Simulation summary

When tetragonal AgI in P4/nmm is calculated with optB86b-vdW, the density is 6.31 g/cm³ and the energy above competing phases is -69 meV/atom. As measured, AgI (β, wurtzite, P63mc) has a density of 5.67 g/cm³.

When Sc2BiO in P4/nmm is calculated with r2SCAN meta-GGA, the density is 6.97 g/cm³, the energy above competing phases is 52 meV/atom, the cohesive energy is 5.30 eV/atom and the states at Fermi level is 0.46 per eV per atom.

When LiMgSn in F$\bar{4}$3m, #216 is calculated with r2SCAN+rVV10, the density is 3.37 g/cm³, the cohesive energy is 2.49 eV/atom and the states at Fermi level is 0.531 per eV per atom.

When Nb$_2$MoGe$_2$ in P4/mbm, #127 is calculated with r2SCAN meta-GGA, the density is 8.74 g/cm³, the energy above competing phases is 86 meV/atom, the cohesive energy is 5.58 eV/atom and the states at Fermi level is 0.56 per eV per atom.

We ran r2SCAN+rVV10 on Hf$_2$Nb$_2$Te in P4/nmm, #129 and found that its density is 10.21 g/cm³, its energy above competing phases is 72 meV/atom, its cohesive energy is 6.17 eV/atom and its states at Fermi level is 0.74 per eV per atom.

We ran r2SCAN meta-GGA on Lu$_3$GaN in Pm$\bar{3}$m, #221 and found that its density is 10.53 g/cm³, its energy above competing phases is 16 meV/atom, its cohesive energy is 5.24 eV/atom and its states at Fermi level is 0.35 per eV per atom.

When Pr$_3$HfSb$_5$ in P6$_3$/mcm, #193 (no spin) is calculated with r2SCAN meta-GGA, the density is 7.95 g/cm³ and the states at Fermi level is 0.341 per eV per atom.

When KB$_4$N$_4$ in P$\bar{6}$m2, #187 is calculated with r2SCAN+rVV10, the density is 1.43 g/cm³, the energy above competing phases is 54 meV/atom, the cohesive energy is 6.23 eV/atom and the states at Fermi level is 0.10 per eV per atom.

When NiZn$_2$ in Cmcm, #63 is calculated with r2SCAN meta-GGA, the density is 8.56 g/cm³, the energy above competing phases is 31 meV/atom, the cohesive energy is 2.72 eV/atom and the states at Fermi level is 0.29 per eV per atom.

We ran DFT (PBEsol) on KCaHS in R3m and found that its density is 2.00 g/cm³ and its energy above competing phases is 123 meV/atom.

We ran r2SCAN meta-GGA on Ba3Al4O9 in P-1 and found that its density is 4.34 g/cm³, its energy above competing phases is -6 meV/atom and its cohesive energy is 6.15 eV/atom.

When Sr$_3$C$_6$F$_5$ in P$\bar{6}$m2, #187 is calculated with r2SCAN meta-GGA, the density is 4.20 g/cm³, the cohesive energy is 6.21 eV/atom and the states at Fermi level is 0.122 per eV per atom.

When Zn$_5$Sn$_3$VN$_9$ in P2$_1$, #4 is calculated with r2SCAN meta-GGA, the density is 6.21 g/cm³, the energy above competing phases is 10 meV/atom and the cohesive energy is 3.85 eV/atom.

We ran r2SCAN meta-GGA on BeSi$_4$C$_4$ in R3m, #160 and found that its density is 3.00 g/cm³, its energy above competing phases is 182 meV/atom and its cohesive energy is 5.98 eV/atom.

We ran r2SCAN meta-GGA on SrScS2 in R-3m and found that its density is 3.75 g/cm³, its energy above competing phases is 89 meV/atom, its cohesive energy is 5.13 eV/atom and its states at Fermi level is 0.45 per eV per atom.

When Hf3TiPt4 in Im-3m is calculated with r2SCAN meta-GGA, the density is 16.02 g/cm³, the energy above competing phases is 210 meV/atom, the cohesive energy is 6.77 eV/atom and the states at Fermi level is 0.90 per eV per atom.